Simulation summary

At the r2SCAN level, VNi14In (space group P4/mmm) shows a net magnetization of 0.41 μ_B/atom.
According to r2SCAN, Mn3Pd2Au4 (space group P-1) has a net magnetization of 0.00 μ_B/atom.
According to r²SCAN+U, MnV(PO4)2 (space group P2_1/m) has a net magnetization of 0.50 μ_B/atom.
According to r²SCAN+rVV10, C9H10CuN6O (space group P-1) has a net magnetization of 0.04 μ_B/atom.